DFT results

Formula  System  Theory  Remark  Electric quadrupole coupling constant C_Q of the O-17 nucleus [MHz]
InGaZnO4 with an amorphous structure  O atom (bonded to 1 In and 2 Zn; 2.33 Å from the defect) at an O vacancy holding one H (charge -1; as H on metal; the missing O was bonded to 1 In, 1 Ga and 1 Zn; nearest metals Ga at 1.8 Å, Zn at 2.1 Å, In at 2.6 Å, Zn at 2.7 Å and Zn at 3.3 Å)  LAK on r2SCAN geometries  such values missed their lab check; a learned potential made the glass; it may ionize in a larger cell; metals trap two of the electrons, and in HSE06 such forms are almost never as stable as charge +1; includes a lasting rearrangement of the glass  1.73